Calculated properties

Task: estimate the rev-vdW-DF2 result for In2Sb2S3Te3 in P2/m (+3.6% shear strain between [100] and [010]).
Answer: density of states within about 0.2 eV of the Fermi level 0.230 states/eV per atom, energy relative to the unstrained cell 2.740 meV/atom and shear stress 0.877 GPa